First-principles data

We ran ωB97M-V/SMD//B3LYP-D4 on the aqueous cleavage of the Al-N bond of [Al(OH)3-NH2]⁻ (a cluster model of AlN in an alkali) by HF2⁻ (3 further explicit waters, etchant at 1 mol/L, a path on which the metal first binds the new group) (remark: this method missed its lab check; the change with temperature is unreliable; continuum solvation is poor at so high a charge; the metal has fewer neighbors than in many solids, so may react far more easily than its film; the metal may hold too few waters; ωB97M-V's barriers on metals are below measured ones) and found that its effective activation Gibbs energy at 80 °C (maximum rise above the lowest preceding minimum, reactants included) is 13.1 kJ/mol and its log₁₀(k_TST/s⁻¹) per bond (80 °C, [etchant] = 1 M) is 10.9. When Ga-N bond breaking by HF(aq) in GaN modeled as a Ga(OH)₂(H₂O)-NHGa(OH)₂(H₂O) cluster (3 further explicit waters, etchant at 1 mol/L, a path on which the metal first binds the new group) is calculated with ωB97M-V/SMD//B3LYP-D4 (remark: this method missed its lab check; the change with temperature is unreliable; the metal has fewer neighbors than in many solids, so may react far more easily than its film; the metal may hold too few waters; ωB97M-V's barriers on metals are below measured ones; forms with a further bridge, which can be much lower, were left out), the effective activation Gibbs energy at 80 °C (maximum rise above the lowest preceding minimum, reactants included) is 53.2 kJ/mol and the log₁₀(k_TST/s⁻¹) per bond (80 °C, [etchant] = 1 M) is 5.0.